When PtV2Ta in No. 40 is calculated with SCAN+rVV10, the density of states within about 0.4 eV of the Fermi energy is 1.077 states/eV per atom.
We ran GGA-PBEsol on K2SBr3Cl3 in Fmm2 and found that its highest Γ-point phonon frequency of the simulation cell is 338.0 cm-1 and its mixing energy relative to K2SCl6 and K2SBr6 in the Fm-3m structure is 5.464 meV/atom.